{"compound": "Be-doped (10^18.5 cm⁻³) AlAs alloyed with 39% GaAs and grown at 720 °C with an anion share of 0.5", "method": "VASP (PBEsol)", "log10 of the hole concentration in cm⁻³": 18.34, "log10 of the solid solubility limit in atoms/cm³": 20.00, "supersaturation expressed as a chemical potential difference [eV]": -0.561}
{"compound": "S-doped (10^16.5 cm⁻³) CuI alloyed with 20% CuBr and grown at 350 °C with an anion share of 0.66", "method": "VASP (PBEsol with hybrid band edges)", "log10 of the hole concentration in cm⁻³": 18.70, "log10 of the compensating charge concentration in cm⁻³": 18.53, "log10 of the solid solubility limit in atoms/cm³": 18.60, "supersaturation expressed as a chemical potential difference [eV]": -0.158}